Simulation summary

Task: estimate the scalar-relativistic LDA result for a single gas-phase pair of neutral S and Mn atoms (most stable electronic state found, E = 0 for the dissociated atoms) (remark: not checked against measurements).
Answer: interaction energy at a separation of 0.2 Å 7666.7 eV, interaction energy at a separation of 0.25 Å 4881.1 eV, interaction energy at a separation of 0.3 Å 3193.3 eV, interaction energy at a separation of 0.35 Å 2169.3 eV, interaction energy at a separation of 0.4 Å 1521.4 eV and interaction energy at a separation of 0.45 Å 1093.2 eV

Q: What does harmonic transition-state theory on optB88-vdW//rev-vdW-DF2 give for the fragmentation of adsorbed RuH₂(PF₃)₃ into RuH₂(PF₃)₂ and PF₃ adspecies on Al-terminated RuAl(100) (remark: the same calculation in rev-vdW-DF2 missed its lab check on barriers)?
A: The log10(kf/s⁻¹) at 200 °C is 8.9, the log10(kf/s⁻¹) at 300 °C is 9.6 and the log10(kf/s⁻¹) at 400 °C is 10.1.

Task: estimate the rev-vdW-DF2 result for Cr_Te defect in a free-standing 2H-MoTe₂ monolayer (remark: a lower bound, as the guest's own compounds aren't counted; not checked against measurements).
Answer: formation energy of the neutral defect, Mo-rich, relative to body-centred cubic Cr 3.38 eV and formation energy of the neutral defect, Te-rich, relative to body-centred cubic Cr 3.64 eV

Q: What does transition-state theory on rev-vdW-DF2//r²SCAN+rVV10 (no better than guessing on published processes) give for the initial uptake of tricarbonyl(trimethylenemethane)ruthenium after the inhibitor trimethoxy(propyl)silane (100 Pa; a layer with a one-molecule gap in each cell wherever it stays) on Si(100)-(2×1):H with one H per dimer atom versus amorphous SiO₂ with 4.1 OH nm⁻² (precursor pressure of 10 Pa) (remark: this method missed its lab check on sticking probabilities; first steps on ideal surfaces, not a film's selectivity; one patch of a glass that a learned potential made; the limits are for a further step that takes 1 s or no time; the reference surface relaxed to a lower form; the slab has a lower form; this approach missed its lab check on selectivity; uptake on H-terminated Si is rough)?
A: The lower bound on log10 of the ratio of the uptake rate on H-terminated Si to that on SiO₂ at 250 °C is -6.9, the lower bound on log10 of the ratio of the uptake rate on H-terminated Si to that on SiO₂ at 350 °C is -6.5, the high end of the range of log10(rate of uptake on Si with H termination / rate on SiO₂) at 250 °C is -4.6 and the high end of the range of log10(rate of uptake on Si with H termination / rate on SiO₂) at 350 °C is -1.4.

Q: What does rev-vdW-DF2 give for free-standing single layer of 1T-SnS₂ with one adsorbed yttrium atom (remark: a further charge may be stable)?
A: The thermodynamically stable charge state with the Fermi level at mid-gap is 1 e.

Task: estimate the ωB97M-V//ωB97X-D3(BJ) result for gaseous GaMe2(CO) (name: carbonyldimethylgallium) (remark: not checked against measurements).
Answer: EA (adiabatic) 0.77 eV

Task: estimate the ωB97M-V//PBE0-D3(BJ) result for the gas-phase reaction Al(N(CH3)2)2(CH3O) → AlH(N(CH3)2)(CH3O) + CH3NCH2 (remark: this method missed its lab check on main-group barriers).
Answer: ΔH‡(298 K), single step 177.6 kJ/mol

Task: estimate the LC-ωPBE-D3(BJ)/SMD//B3LYP-D4 result for the cleavage of the Ge–H bond in the Ge(SiH₃)F₂–H cluster model of SiGe by HF₂⁻ in aqueous solution (3 additional explicit H₂O, etchant at 1 mol L⁻¹, associative reaction path) (remark: this method missed its lab check; in ωB97M-V/SMD it lies below a neighboring minimum, so is no barrier from that side).
Answer: Gibbs free energy of TS2 (Ge–F bond formation and 2 H transfers) relative to the separated reactants at 25 °C 59.0 kJ/mol